Simulation summary

Within Boltzmann equation in r2SCAN, with Be's mass set to 65, chalcopyrite BeSiAs2 in I-42d (temperature: 300, grain: 50, mass of: Be, mass: 65.0) is found to have an average lattice thermal conductivity at room temperature for a grain size of 50 nm (BTE, r2SCAN, atomic mass of one element modified) of 11.60 W m⁻¹ K⁻¹. RbLiZnS2 in I-4m2 (temperature: 300, grain: 50, mass of: Rb, mass: 133.0) was studied in Boltzmann equation in r2SCAN+rVV10, with Rb's mass set to 133, where its average lattice thermal conductivity at room temperature for a grain size of 50 nm (BTE, r2SCAN, atomic mass of one element modified) equals 1.73 W m⁻¹ K⁻¹.